First-principles data

CuSnO2 (copper tin oxide) [P4mm], biaxially strained by -1.2% in the (001) plane by r²SCAN+D3(BJ) => Fermi velocity averaged over the Fermi surface 5.394 10⁵ m/s, strain energy per atom 5.393 meV/atom, avg. in-plane stress (+ = tension) -3.756 GPa
ordered Mg0.5Zn0.5O [C2/m], [010] axis strained by +3%, remaining dimensions unchanged by DFT-PBEsol => strain energy per atom 7.739 meV/atom, uniaxial tensile stress (negative in compression) 8.403 GPa